Calculated properties

- additional C atom in a-Ti$_{47}$N$_{33}$O$_{20}$, in one cell, at the most stable site, with nearby atoms Ti 2.07, Ti 2.21, Ti 2.26, Ti 2.27, Ti 2.31, Ti 2.62 Å away: DFT-r2SCAN (remark: a most stable site has a host atom moved to another place, and a lower one may have been missed; a learned potential made the glass) Bader atomic charge q(C) -1.90 e, approximate partial molar volume of carbon (per atom) 2.1 Å^3, Δr$_{max}$ over all host atoms (found for O) 3.27 Å
- hexagonal Co [P6$_3$/mmc, no. 194], interstitial C ($\mathrm{C_{i}}$) diffusion, ferromagnetic, at the highest saddle for diffusion within the (001) plane, C next to 6 Co: RPBE q$_{Bader}$(C) -0.85 e, carbon atomic volume V from Bader partitioning 7.9 Å^3, μ(C) 0.10 μB, defect-induced change in the total magnetic moment -2.3 μB
- clean Cu(100) surface, C atom (bonded to 3 H and C) of intact adsorbed acetic acid, coverage 0.99 per nm²: r²SCAN on r²SCAN+rVV10 geometries (remark: the hole is probably overscreened in this small cell; a charge-transfer final state, so the main line may lie higher) Bader charge on C in the core-hole state, including the charge of the hole -1.10 e, increase in the adsorbate's Bader electron population with the core hole (an overestimate of the charge transfer) 0.57
- (101) surface of α-cristobalite SiO$_2$ with a single-silanol density of 4.9 nm⁻², C atom (in C13H17O4Zr; bonded to H, O and 2 C; one of 2 alike) of the adsorbed product of the step O-Zr(MeCp)2(OMe)* + O3 → O-Zr(MeCp)(OMe)(MeCpO3)* (earlier: Zr(MeCp)2Me(OMe) binds at O-H and loses Me as CH4), coverage 0.61 per nm²: r²SCAN on r²SCAN+rVV10 geometries (remark: the product may have lower forms) ground-state q$_{Bader}$(C) 0.41 e, Bader charge on C in the core-hole state, including the charge of the hole -0.59 e, increase in the adsorbate's Bader electron population with the core hole (an overestimate of the charge transfer) 0.07, highest minus lowest initial-state C 1s core-level shift (CLS) among like atoms 0.23 eV
- bare (110)-oriented surface of rutile-structured SnO$_2$, C atom (in C5H7O2; bonded to 3 H and C; one of 2 alike) of reacted acetylacetone (enol) (split into C5H7O2 (on Sn) and H (on O)), coverage 0.78 per nm²: r²SCAN on r²SCAN+rVV10 geometries (remark: other products may be lower) ground-state q$_{Bader}$(C) 0.02 e, Bader charge on C in the core-hole state, including the charge of the hole -1.13 e, increase in the adsorbate's Bader electron population with the core hole (an overestimate of the charge transfer) 0.14
- clean GaAs(110) surface, C atom (bonded to 2 H, C and Ga; C-C 1.53 Å, C-Ga 1.99 Å; one of 2 alike) of intact adsorbed GaEt3, coverage 0.74 per nm²: r²SCAN on r²SCAN+rVV10 geometries (remark: at best metastable, as a reacted form is lower) ground-state q$_{Bader}$(C) -0.35 e, Bader charge on C in the core-hole state, including the charge of the hole -1.18 e, increase in the adsorbate's Bader electron population with the core hole (an overestimate of the charge transfer) 0.22
- clean GaN(10-10) surface, C atom (in CH3Al; bonded to 3 H and Al) of reacted AlMe3 (split into CH3Al (on Ga and N) and 2 × CH3 (on Ga)), coverage 1.01 per nm²: r²SCAN on r²SCAN+rVV10 geometries (remark: other products may be lower) ground-state q$_{Bader}$(C) -0.76 e, Bader charge on C in the core-hole state, including the charge of the hole -1.41 e, increase in the adsorbate's Bader electron population with the core hole (an overestimate of the charge transfer) 0.20
- hydroxylated β-Ga2O3(010), with 5.8 terminal OH and 5.8 bridging OH per nm², C atom (in C3H9Si; bonded to 3 H and Si; one of 3 alike) of reacted SiMe3Cl (split into C3H9Si (on O) and Cl (on Ga)), coverage 0.73 per nm²: r²SCAN on r²SCAN+rVV10 geometries (remark: other products may be lower) ground-state q$_{Bader}$(C) -0.75 e, Bader charge on C in the core-hole state, including the charge of the hole -1.41 e, increase in the adsorbate's Bader electron population with the core hole (an overestimate of the charge transfer) 0.09, highest minus lowest initial-state C 1s core-level shift (CLS) among like atoms 0.19 eV
- cubic Rh [Fm-3m, no. 225], (111) cleavage with C occupying interstitial sites on the fracture plane, 4.0 C per nm² or 1 per 4 primitive cells of the plane, neutral cell, cut between atomic planes 2.19 Å apart, with C on the relaxed surface after cleaving: DFT-r2SCAN (remark: r2SCAN probably overstates the clean faces' magnetism) q$_{Bader}$(C) -0.37 e, d$_{min}$(C-Rh) 1.884 Å, z(C) − z(topmost host atom) 1.00 Å
- bare Ta(110), C atom (in C2H5Zn; bonded to 2 H, C and Zn) of reacted ZnEt2 (split into C2H5Zn (on Ta) and C2H5 (on Ta)), coverage 0.81 per nm²: r²SCAN on r²SCAN+rVV10 geometries (remark: other products may be lower) ground-state q$_{Bader}$(C) -0.32 e
- bare monoclinic-phase HfO$_2$ (-111) substrate, C atom (in C12H10Co2O6; bonded to O and Co; one of 4 alike) of reacted dicobalt hexacarbonyl tert-butylacetylene (rearranged), coverage 0.76 per nm²: r²SCAN on r²SCAN+rVV10 geometries (remark: other products may be lower; less sure, as electrons probably drifted into a level that the hole pulls down) Bader charge on C in the core-hole state, including the charge of the hole 0.52 e, increase in the adsorbate's Bader electron population with the core hole (an overestimate of the charge transfer) 0.21
- O(2×1)/Mo(110) with threefold-hollow adsorption at θ_O = 0.5, C atom (in C4H10N; bonded to 3 H and C; C-C 1.52 Å) of reacted Hf(NEt2)4 (split into C12H30HfN3 (on O) and C4H10N (on Mo)), coverage 0.55 per nm²: r²SCAN on r²SCAN+rVV10 geometries (remark: other products may be lower) ground-state q$_{Bader}$(C) 0.06 e, Bader charge on C in the core-hole state, including the charge of the hole -1.08 e, increase in the adsorbate's Bader electron population with the core hole (an overestimate of the charge transfer) 0.42